Calculated properties

- Ir5Fe3 [Cmmm, No. 65]: r2SCAN lowest E_f (antisite pair) -0.13 eV
- Al2Tb3 [P42/mnm, No. 136]: r2SCAN lowest E_f (antisite pair) 1.52 eV
- Bi3Te4 [R-3m]: r2SCAN+rVV10 lowest E_f (antisite pair) 0.36 eV
- delafossite CuGaO2 [R-3m], elements: metals: r2SCAN lowest E_f (antisite pair) 2.96 eV
- Y4N2Po3 [C2/m, No. 12], elements: metals: r2SCAN (remark: another defect is cheaper) lowest E_f (antisite pair) 4.90 eV
- Cu3La3Sb4 [I-43d, No. 220], elements: metals: r2SCAN+rVV10 (remark: another defect is cheaper) lowest E_f (antisite pair) 5.41 eV
- PdDySb [P63mc, No. 186]: r2SCAN (remark: another defect is cheaper) lowest E_f (antisite pair) 3.68 eV
- Tl2CdO2 [P63mc], elements: metals: r2SCAN lowest E_f (antisite pair) 1.88 eV